First-principles data

DFT (LDA) run on MgSiO3 post-perovskite in Cmcm (remark: doubtful) finished: harmonic average of the effective mass of holes over crystal directions = 1.136 mₑ
DFT-PBEsol run on Fe4Ti2SiGe in P4/nmm, 2 + 2 superlattice (remark: doubtful: the gap is so narrow that the bands may be inverted) finished: harmonic average of the effective mass of holes over crystal directions = 0.292 mₑ
DFT-r2SCAN run on PbZrCaBaO₆ in No. 12, (2+2) SL (remark: doubtful: two programs disagree under PBEsol) finished: harmonic average of the effective mass of holes over crystal directions = 2.114 mₑ
DFT-r2SCAN run on Ag2AlGaS4 in P3m1, 3 + 3 superlattice finished: harmonic average of the effective mass of holes over crystal directions = 0.734 mₑ
SCAN+rVV10 run on Zn₂Cs₂AsP in No. 187, (1+1) SL finished: harmonic average of the effective mass of holes over crystal directions = 0.156 mₑ
AM05 run on CsLaCdS3 in Cmcm (remark: doubtful) finished: harmonic average of the effective mass of holes over crystal directions = 1.250 mₑ
DFT-PBEsol run on Sn₂Mg₂Pb₂Te₃Se₃ in No. 7, (2+2) SL (remark: doubtful: the gap is so narrow that the bands may be inverted) finished: harmonic average of the effective mass of holes over crystal directions = 0.210 mₑ
TASK run on AgPN2 in I-42d finished: harmonic average of the effective mass of holes over crystal directions = 1.190 mₑ
DFT-r2SCAN run on Na2Sr2ZnHgBi2 in P-4m2, 3 + 3 superlattice finished: harmonic average of the effective mass of holes over crystal directions = 0.230 mₑ
DFT-HSE06 run on CaAsH in R3m finished: harmonic average of the effective mass of holes over crystal directions = 0.263 mₑ
mBJ run on AuLaO₂ in No. 194 finished: harmonic average of the effective mass of holes over crystal directions = 2.836 mₑ
BEEF-vdW run on Pb₂RuFeNb₂Li₂ in No. 115, (2+2) SL finished: harmonic average of the effective mass of holes over crystal directions = 0.826 mₑ